{"formula": "dissociation of CH3C(CH2)CH3* into CH3C(CH2)CH2* and H* on N-terminated ε-TaN(10-11)", "xc": "rev-vdW-DF2", "remark": "this method missed its lab check", "activation barrier from the adsorbed reactant [eV]": 0.59, "energy of the transition state relative to the gas-phase reactant [eV]": -1.33}